{"formula": "amorphous Si3N4 with 4.3 NH2 and 4.3 NH per nm²", "case": "band of the antisymmetric Si-C stretch of CH3 bonded to Si (mixed with the rock of CH3 bonded to Si; the lower in wavenumber of 2 such; 2 modes per cell) at the reacting site after the step N-H* + SiMe3(NMe2) → N-SiMe3* + HNMe2, 1.2 nm² cell", "xc": "PBEsol", "remark": "not checked against measurements; one small patch, and a learned potential made the glass; the product may have lower forms; rough, from few k-points", "in-plane infrared intensity Ix + Iy per cell [km/mol]": 250}
{"formula": "reaction MoH2Cp2* → MoHCp2* + H* on Mo(321) precovered with 10.8 O per nm²", "case": "supercell area of 1.67 nm²", "xc": "harmonic transition-state theory on optB88-vdW//rev-vdW-DF2", "remark": "the same calculation in rev-vdW-DF2 missed its lab check on clean surfaces' barriers; no saddle, as the path falls straight to the products; may be too fast, as any rise to the separated fragments isn't counted", "log10 of the reactive sticking coefficient at 300 °C, neglecting site blocking by the layer": 0.0}
{"formula": "amorphous GeSe network", "case": "reaction Ge-Se + CH3OH → Ge-OCH3 + H-Se of one molecule with one Ge-Se bond, at one 2.58 Å bond picked as typical, with the attacked Ge bonded to 2 Se and 1 Ge, and the leaving Se to 3 Ge at angles of 92° and 93° to the bond", "xc": "rev-vdW-DF2 on r²SCAN+rVV10 geometries", "remark": "the same calculation in r2SCAN+rVV10 missed its lab check on reaction energies; a learned potential made the glass; other bonds change too; includes a lasting rearrangement of the glass", "ΔE_rxn (vs. free molecule + empty glass, negative = favourable) [eV]": 1.71}
{"formula": "amorphous In-Ga-Zn-O (In:Ga:Zn = 5:1:6)", "case": "Zn atom (bonded to 4 O; 3.71 Å from the defect) at two interstitial H from a split H2 (charge 0; as one H on metal and a hydroxyl; the metals nearest to either H are Zn at 1.7 Å, Zn at 1.8 Å, In at 2.7 Å, Zn at 2.7 Å and Zn at 2.7 Å)", "xc": "HSE06 on r²SCAN geometries", "remark": "such values missed their lab check; a learned potential made the glass", "⁶⁷Zn C_Q [MHz]": 42.9}
{"formula": "reaction Hf(NH3)CpCl3* → Hf(NH3)CpCl2* + Cl* on Hf/N-terminated HfN(100)", "xc": "r²SCAN+rVV10//rev-vdW-DF2", "remark": "the same calculation in rev-vdW-DF2 missed its lab check; an adsorbate's ring lies on the surface, and has nearly left its metal; the top lies below the separated reactants or products", "activation energy (Ea) relative to the adsorbed reactant state [eV]": 0.62}
{"formula": "gas-phase protolysis MoCp2Cl2 + HCOOH → Mo(HCOO)CpCl2 + CpH", "xc": "ωB97X-D3(BJ)", "ΔS of reaction at 1 bar and 298 K [J/(mol K)]": 25.5, "change in zero-point energy on reaction [kJ/mol]": -8.3}
{"formula": "Co/Si-terminated CoSi₂(110) with adsorbed CHCHN", "xc": "rev-vdW-DF2", "q_Bader(ads) [e]": -1.88, "work function change upon adsorption at one adsorbate per 1.21 nm² [eV]": -0.30, "wavenumber of the stiffest harmonic adsorbate mode [cm⁻¹]": 2982}
{"formula": "the aqueous oxidation of the Ge-Si bond of GeH3-SiH3 (a cluster model of SiGe) by H2O2 with F⁻", "case": "3 further explicit waters, etchant at 1 mol/L, its parts already together, multistep oxidation", "xc": "PBE0-D3(BJ)/SMD//B3LYP-D4", "remark": "this method missed its lab check; no saddle was found, so a constrained structure stands in for it", "G(TS2) − G(separated reactants) for the Ge–Si bond-breaking step at 25 °C [kJ/mol]": 67.9}
{"formula": "amorphous In-Ga-Zn-O (In:Ga:Zn = 2:3:1)", "case": "Ga atom (neighbours O at 1.85, 1.87, 2.11 and 2.16 Å; H at 1.60 Å; nearest metal Ga at 3.30 Å; 1.6 Å from the defect) at an O vacancy holding one H (charge +1; as H on metal; the missing O was bonded to 2 In and 2 Ga; nearest metals Ga at 1.9 Å, Ga at 2.4 Å, In at 2.4 Å, In at 2.8 Å and In at 3.4 Å)", "xc": "HSE06 ΔSCF on r²SCAN geometries", "remark": "not checked against measurements; a learned potential made the glass; without the cell's charged background, about 0.2 eV higher per unit of positive charge", "EB(Ga 2p) − ⟨EB(Ga 2p, defect-free film)⟩ [eV]": 0.17}
{"formula": "initially clean monoclinic WO₃(001) with 3.7 HBr per nm² adsorbed", "case": "removal of one surface atom as H2O(g), 1.08 nm² supercell", "xc": "HSE06//r²SCAN+rVV10", "remark": "not checked against measurements; an upper bound", "lowest removal energy found among the sites, with any ligands supplied by the surface [eV]": 1.93}
{"formula": "a-InGaO (In:Ga = 1:2)", "case": "O atom (bonded to 1 In and 2 Ga; 2.96 Å from the defect) at an O vacancy holding one H (charge +1; as H on metal; the missing O was bonded to 1 In and 3 Ga; nearest metals Ga at 1.9 Å, Ga at 1.9 Å, Ga at 2.2 Å, In at 2.3 Å and Ga at 3.4 Å)", "xc": "r2SCAN", "remark": "not checked against measurements; a learned potential made the glass; without the cell's charged background, about 0.2 eV higher per unit of positive charge; with the core hole its sign may differ", "initial-state ΔBE(O 1s) vs. the O mean in the defect-free film [eV]": 0.12, "initial-state contribution to the O 1s binding energy shift, referenced to the same atom with no defect present [eV]": 0.30}
{"formula": "monoclinic HfO₂", "sg": "P2₁/c, monoclinic", "case": "N_O–Sc_Hf pair, charge +1, spin 1/2, on the O site with 3 Hf at a mean 2.08 Å, about C1 symmetry, nucleus: Hf with 7 O at 2.03 to 2.25 Å, 3.09 Å from the atom with the most spin", "xc": "DD-PBE0 on HSE06 geometries", "remark": "the isotropic part lacks core polarization", "isotropic hyperfine coupling constant of ¹⁷⁷Hf [MHz]": 26.2, "dipolar ¹⁷⁷Hf hyperfine coupling constant T (A∥ = a_iso + 2T) [MHz]": 2.54}
{"formula": "a-GaZnO (Ga:Zn = 1:5)", "case": "O atom (bonded to 2 Ga and 1 Zn; 3.46 Å from the defect) at an O vacancy (charge +2; the missing O was bonded to 2 Ga and 1 Zn; nearest metals Ga at 1.9 Å, Zn at 2.2 Å, Zn at 3.3 Å, Zn at 3.5 Å and Zn at 3.5 Å)", "xc": "r2SCAN", "remark": "not checked against measurements; a learned potential made the glass; includes a lasting rearrangement of the glass; without the cell's charged background, about 0.2 eV higher per unit of positive charge; with the core hole its sign may differ", "initial-state ΔBE(O 1s) vs. the O mean in the defect-free film [eV]": 0.22, "initial-state contribution to the O 1s binding energy shift, referenced to the same atom with no defect present [eV]": 0.13}
{"formula": "product complex of the gas-phase protolysis MgCp2 + HCOOH → Mg(HCOO)Cp + CpH", "case": "spin multiplicity 1", "xc": "ωB97M-V//ωB97X-D3(BJ)", "remark": "not checked against measurements", "H − H(separated reactants) at 298 K [kJ/mol]": -102.7}
{"formula": "a-InZnO (In:Zn = 1:3)", "case": "O atom (bonded to 2 In and 2 Zn at 1.95 to 2.31 Å), quenched, defect-free, sample ID 7", "xc": "HSE06 on r²SCAN geometries", "remark": "such values missed their lab check; a learned potential made the glass", "¹⁷O C_Q [MHz]": 1.88}
{"formula": "Si₂N₂O", "sg": "Cmc2₁, orthorhombic", "case": "sinoite structure, axes c < b < a, shear on (100) along [001], other stresses relaxed", "xc": "r2SCAN", "strain along the plane normal under 1.4% shear [%]": 0.0, "strain along the plane normal under 3.5% shear [%]": 0.0, "strain along the plane normal under 7% shear [%]": -0.2, "strain along the plane normal under 10.5% shear [%]": -0.4, "strain along the plane normal under 14% shear [%]": -0.6, "strain along the plane normal under 17.5% shear [%]": -0.9}
{"formula": "R3m-phase InGaZnO₄ doped on the Zn site at Sr/(Sr + Zn) = 11.1 at.% (1.4×10²¹ Sr atoms/cm³)", "case": "neutral impurities arranged periodically in a crystal with distinct Ga and Zn layers, at the pure host's r2SCAN lattice constants", "xc": "r2SCAN", "remark": "not checked against measurements", "mean stress-free linear lattice strain [%]": 0.634, "Δc/c upon cell relaxation [%]": 1.154, "strain normal to the c axis if the cell were allowed to relax [%]": 0.374, "ratio of linear lattice strain to dopant concentration, ε/N [Å^3]": 4.65, "calculated band gap change due to dopant-induced lattice strain alone [eV]": -0.086}
{"formula": "SiH₃ adsorbed on the CO-precovered (8.6 nm⁻²), Ni/Si-terminated NiSi(111) surface", "case": "supercell area of 1.16 nm²", "xc": "optB88-vdW//rev-vdW-DF2", "remark": "the same calculation in rev-vdW-DF2 missed its lab check on clean surfaces; the surface itself rearranges; the layer rearranges into a higher form than its reference, and a lower one may exist", "E_f (vs. SiH₄(g), H₂(g)) [eV]": -0.43, "adsorption energy penalty vs. the clean surface (positive = weaker binding) [eV]": 0.46}
{"formula": "amorphous InGaZnO₄ network", "case": "reaction Zn-O + HCl → Zn-Cl + H-O of one molecule with one Zn-O bond, one typical scissile bond of 2.01 Å, first coordination shell of the attacked Zn: 4 O, of the leaving O: 2 Zn, 2 In at 107°, 118° and 127° from the bond", "xc": "r²SCAN+rVV10", "remark": "a learned potential made the glass; the molecule falls apart with no barrier", "calculated supercell band gap at Γ in the product state [eV]": 1.45}
{"formula": "reaction Al(N(CH3)2)2(Me-amd)* → Al(N(CH3)2)(Me-amd)* + N(CH3)2* on Al/Cu-terminated θ-CuAl2(101)", "case": "Me-amd: N,N'-dimethylacetamidinate", "xc": "rev-vdW-DF2", "length of the breaking Al-N bond in the transition state [angstrom]": 2.92, "magnitude of the imaginary frequency at the transition state in the rigid-slab approximation [cm⁻¹]": 124, "q_Bader(ads) at the TS [e]": -0.40, "zero-point energy correction to the forward activation energy [eV]": -0.12}
{"formula": "SiCl₃(a) → SiCl₂(a) + Cl(a) on Si-terminated NiSi₂(111) predosed to a coverage of 7.8 O atoms/nm²", "case": "supercell area of 1.15 nm²", "xc": "harmonic transition-state theory on rev-vdW-DF2", "remark": "this method missed its lab check on clean surfaces' barriers; the surface itself rearranges; the layer rearranges into a lower form than its reference; the layer has a lower arrangement that the search missed; counts from the reactant's rearranged layer; the search may have missed a lower arrangement of the layer; may include a further rebuilding of the surface; may be too fast, as any rise to the separated fragments isn't counted", "log₁₀ of the forward rate constant kf (s⁻¹) at 200 °C": 9.9, "log₁₀ of the forward rate constant kf (s⁻¹) at 300 °C": 10.3, "log₁₀ of the forward rate constant kf (s⁻¹) at 400 °C": 10.7}
{"formula": "Si at the Σ5 (001) twist grain boundary in fcc Al", "case": "substituting for Al, 2.51 solute atoms per nm²", "xc": "r²SCAN + Landauer transport", "remark": "this method missed its lab check on pure metals' clean boundaries; the solute changed the boundary's structure; may not be converged", "additional specific resistance due to the solute [fΩ m²]": 0.013, "specific resistance (resistance × area) [fΩ m²]": 0.295, "mean electron reflection probability [%]": 30.2, "Landauer conductance per unit area [×10¹⁵ S/m²]": 1.023}
{"formula": "O₃* → O₂* + O* on Ir(211) precovered with 9.1 O/nm²", "case": "supercell area of 1.09 nm²", "xc": "harmonic transition-state theory on optB88-vdW//rev-vdW-DF2", "remark": "the same calculation in rev-vdW-DF2 missed its lab check on clean surfaces' barriers; the layer rearranges into a higher form than its reference, and a lower one may exist; an adsorbed state may be short-lived; it may split as it lands; the layer has a lower arrangement that the search missed; the search may have missed a lower arrangement of the layer; no saddle, as the path falls straight to the products", "log₁₀ of the forward rate constant kf (s⁻¹) at 200 °C": 10.2, "log₁₀ of the forward rate constant kf (s⁻¹) at 300 °C": 10.6, "log₁₀ of the forward rate constant kf (s⁻¹) at 400 °C": 10.8}
{"formula": "a-InGaO (In:Ga = 3:1)", "case": "In atom (bonded to 7 O at 2.12 to 2.37 Å), quenched, defect-free, sample ID 5", "xc": "HSE06 on r²SCAN geometries", "remark": "such values missed their lab check, which had only other elements; a learned potential made the glass", "nuclear quadrupole interaction constant C_Q(¹¹⁵In) [MHz]": 197}